DFT results

An O atom (bonded to 4 In; 2.54 Å from the defect) at interstitial H (charge -1; as a hydroxyl; nearest metals In at 2.5 Å, Ga at 2.6 Å, In at 2.8 Å, In at 2.8 Å and Zn at 2.9 Å) in low-density non-crystalline InGaZnO4 (mass density 5.53 g/cm³) was studied in HSE06 on r²SCAN geometries (remark: such values missed their lab check; a learned potential made the glass; it may ionize in a larger cell; metals trap two of the electrons, and in HSE06 such forms are almost never as stable as charge +1), where its oxygen-17 quadrupolar coupling C_Q equals -1.63 MHz.
An O atom (bonded to 2 Ga and 1 Zn; 3.71 Å from the defect) at interstitial H (charge -1; as a hydroxyl; nearest metals Ga at 2.4 Å, Zn at 2.6 Å, Ga at 2.6 Å, Ga at 2.6 Å and In at 2.9 Å) in amorphous phase of In-Ga-Zn-O with 2:1:1 cation stoichiometry was studied in LAK on r²SCAN geometries (remark: such values missed their lab check; a learned potential made the glass; the structure isn't a minimum in HSE06; metals trap two of the electrons, and in HSE06 such forms are almost never as stable as charge +1; includes a lasting rearrangement of the glass; the sign means little, as η is near 1), where its oxygen-17 quadrupolar coupling C_Q equals -3.36 MHz.
Within LAK on r²SCAN geometries, an O atom (bonded to 2 Ga and 2 Zn at 1.87 to 2.25 Å) in amorphous phase of In-Ga-Zn-O with 1:1:4 cation stoichiometry (pristine, quenched model 4) (remark: such values missed their lab check; a learned potential made the glass; the sign means little, as η is near 1) is found to have an oxygen-17 quadrupolar coupling C_Q of 2.29 MHz.
Within r2SCAN meta-GGA, an O atom (bonded to 1 Ga and 2 Zn; 2.85 Å from the defect) at an O vacancy holding one H (charge -1; as H on metal; the missing O was bonded to 1 Ga and 2 Zn; nearest metals Ga at 1.5 Å, Zn at 1.7 Å, Zn at 1.8 Å, Zn at 2.7 Å and Ga at 3.3 Å) in amorphous In-Ga-Zn oxide (In:Ga:Zn = 1:3:6) (remark: such values missed their lab check; a learned potential made the glass; metals trap two of the electrons, and in HSE06 such forms are almost never as stable as charge +1) is found to have an oxygen-17 quadrupolar coupling C_Q of 4.20 MHz and a quadrupolar asymmetry parameter ηQ of 0.46.